{"compound": "wurtzite aluminum nitride", "space_group": "P63mc", "system": "B_Al–v_N complex, net charge 0, electron spin 1/2, roughly Cs local symmetry", "method": "r²SCAN on HSE06 geometries", "net spin on all the Al atoms [electrons]": 0.25, "net spin on all the B atoms [electrons]": 0.53, "net spin on all the N atoms [electrons]": 0.21}
{"compound": "single Sb adatom at an A step (with a square microfacet) of Ru(0001)", "method": "transition-state theory on RPBE with PBEsol's prefactor", "remark": "the same calculation in r2SCAN+rVV10 missed its lab check on barriers", "rate per path of hopping along the step's foot (25 °C) [s⁻¹]": 1800, "rate per path of hopping along the step's foot (100 °C) [s⁻¹]": 130000, "rate per path of hopping along the step's foot (250 °C) [s⁻¹]": 1.7e+07, "rate per path of hopping along the step's foot (400 °C) [s⁻¹]": 2.6e+08}
{"compound": "β-Ga2O3 (space group C2/m) doped with 1.6×10²¹ cm⁻³ Se (4.17% substitution on the Ga sublattice)", "system": "periodic supercell, dopant charge state q = 0, site next to 4 O, undoped r2SCAN cell parameters, site point group m, SOC not included", "method": "LAK on r²SCAN geometries", "remark": "not checked against measurements; another form is close in energy, and other methods may prefer it", "computed mean energy of the minority-spin Se p level in the gap (above the valence band edge) [eV]": 3.38, "computed bottom of the minority-spin Se p level in the gap (above the valence band edge) [eV]": 3.34, "computed top of the minority-spin Se p level in the gap (above the valence band edge) [eV]": 3.41, "filling of the minority-spin Se p level in the gap [%]": 0.0, "share on Se of the minority-spin Se p level in the gap [%]": 55}
{"compound": "non-crystalline Cr3Si", "system": "MQ structure, ferromagnetic initial magnetization", "method": "PBEsol", "remark": "from only one cell; a learned potential made the glass", "density [g/cm³]": 6.59, "volume change from the Pm-3n crystal with as many atoms (uncertain by 0.5 points or more) [%]": 4.6}
{"compound": "(10-10) surface of β-Si3N4 bearing 4.5 NH2 and 4.5 NH per nm²", "system": "recoil ejection of N from the surface, single recoil event of 17.59 eV, N knocked outward at 0° to the surface normal, starting 2.70 Å below the highest atom, 3 N-Si bonds to the substrate, 1.32 nm² supercell at 0 K", "method": "r²SCAN molecular dynamics", "force pulling the N back (at 3.53 fs) [eV/Å]": 6.32, "force pulling the N back (at 7.42 fs) [eV/Å]": 9.61, "force pulling the N back (at 11.32 fs) [eV/Å]": 10.65, "force pulling the N back (at 17.73 fs) [eV/Å]": 3.82, "force pulling the N back (at 26.86 fs) [eV/Å]": 1.22, "force pulling the N back (at 37.25 fs) [eV/Å]": 0.39}
{"compound": "additional F atom in a-TaC", "system": "no ZPVE, mean of per-cell values", "method": "RPBE on rescaled r²SCAN geometries", "remark": "not checked against measurements; the glass itself settled at a site, which makes this unsure; a most stable site has a host atom moved to another place, and a lower one may have been missed; a site's energy may be too low, if the glass itself settled; a learned potential made the glass", "solution energy at the most stable site (per atom, from F2 gas) [eV]": -3.39}
{"compound": "C", "space_group": "Fd-3m", "system": "Ge on C's site next to Mg on C's site, net spin 1 μB at charge -1 and 0 μB at charge -2", "method": "HSE06", "remark": "it has rearranged away from the named sites; the pair isn't bound at some charges; such barriers missed their lab check, and real ones can be far lower", "classical capture barrier from the configuration-coordinate curves (electron capture at charge -1) [eV]": 0.00, "Marcus capture barrier (electron capture at charge -1) [eV]": 0.00}
{"compound": "amorphous In-Ga-O with In:Ga = 2:1", "system": "In atom (bonded to 7 O; to 6 O without the defect; 3.04 Å from the defect) at an O vacancy (charge +2; the missing O was bonded to 2 In and 1 Ga; nearest metals Ga at 2.0 Å, In at 2.3 Å, In at 2.5 Å, Ga at 2.7 Å and In at 3.0 Å)", "method": "HSE06 on r²SCAN geometries", "remark": "such values missed their lab check, which had only other elements; a learned potential made the glass", "quadrupole coupling C_Q of ¹¹⁵In [MHz]": -225}
{"compound": "hydroxylated α-Al2O3(0001), with 15.3 bridging OH per nm²", "system": "reaction O-H* + InCp → O-In* + CpH (first ligand exchange), 1.37 nm² cell", "method": "transition-state theory on rev-vdW-DF2//r²SCAN+rVV10", "remark": "r2SCAN+rVV10 missed its lab check on barriers", "log10 of the rate constant of crossing the barrier in s⁻¹ (from the adsorbed state, 300 °C)": 3.4, "log10 of the rate constant of crossing the barrier in s⁻¹ (from the adsorbed state, 400 °C)": 4.8}
{"compound": "interstitial F near the interface of amorphous HfO2 on amorphous In3GaZn2O8", "system": "0.6 Å into the amorphous HfO2 from interface 2, bonded to 1 Hf at charge +1, bonded to 2 Hf at charge -1", "method": "HSE06", "remark": "one site in one model", "net spin moment (charge state +1) [μB]": 0.00, "length of the F atom's shortest bond, to Hf (charge state +1) [Å]": 1.991, "intrinsic atomic orbital (IAO) charge of the F atom (charge state +1) [e]": -0.54}
{"compound": "the reaction AlClI3* → AlClI2* + I* on Al-terminated D023-ZrAl3(110)", "method": "r²SCAN+rVV10//rev-vdW-DF2", "remark": "this method puts whole depositions too far uphill", "reaction energy (each species adsorbed separately) [eV]": -1.36}
{"compound": "free-standing wurtzite (P6_3mc) GaN(0001) slab with 6 cation layers", "system": "2×2 cell (35 Å²), adsorbed ion pairs at 4 per cell, F⁻ on the positive face, H⁺ on the negative face", "method": "r²SCAN+rVV10", "remark": "not checked against measurements; the relaxation didn't fully converge; unsure, as the film's gap is nearly or fully closed in r2SCAN+rVV10; sensitive to the arrangement of H", "vacuum level at the polarization's positive face minus that at its negative face [eV]": 6.13}
{"compound": "bare (110)-oriented RuAl surface", "system": "ordered monolayer of the alcohol C18H38O (R-OH → RO* + ½ H2, R = octadecyl), 1-molecule cell, 3.99 molecules/nm²", "method": "rev-vdW-DF2", "remark": "r2SCAN+rVV10's magnetism here may be an artefact", "number of gauche bonds in the tails [per cell]": 0, "mean number of bonds to the surface [per molecule]": 3, "mean bond length from the molecule's O to the surface's Al [Å]": 2.00, "bond length from the molecule's O to the surface's Ru [Å]": 2.34}
{"compound": "the gas-phase abstraction Cu(Me-amd) + H → Cu(CH3NC(CH2)NCH3) + H2", "system": "Me-amd: N,N'-dimethylacetamidinate", "method": "transition-state theory with Eckart tunneling on CCSD(T)//ωB97X-D3(BJ)", "remark": "not checked against measurements; its basis overbinds saddles with such heavy atoms, so the barrier is probably too low", "log10 of the rate constant in cm³ molecule⁻¹ s⁻¹ (100 °C, high-pressure limit)": -15.3, "log10 of the rate constant in cm³ molecule⁻¹ s⁻¹ (200 °C, high-pressure limit)": -14.5, "log10 of the rate constant in cm³ molecule⁻¹ s⁻¹ (300 °C, high-pressure limit)": -13.8, "log10 of the rate constant in cm³ molecule⁻¹ s⁻¹ (400 °C, high-pressure limit)": -13.4}
{"compound": "zinc-blende GaAs", "space_group": "F-43m", "system": "As on Ga's site next to a vacancy of Ga, charge 0, spin 1/2, about C1 symmetry, nucleus: As with 4 Ga at 2.46 to 2.48 Å, 4.06 Å from the atom with the most spin", "method": "PBEsol on HSE06 geometries", "remark": "probably depends on the cell's size", "quadrupole coupling eQVzz/h of ⁷⁵As [MHz]": 16.4, "net spin on the atom (in its Voronoi cell) [electrons]": 0.037}
{"compound": "amorphous Ga-Zn-O with Ga:Zn = 2:1", "system": "O atom (bonded to 2 Ga and 2 Zn at 1.83 to 2.25 Å), pristine, quenched model 7", "method": "r2SCAN", "remark": "such values missed their lab check; a learned potential made the glass", "quadrupole coupling C_Q of ¹⁷O [MHz]": 3.59, "field-gradient asymmetry η": 0.71}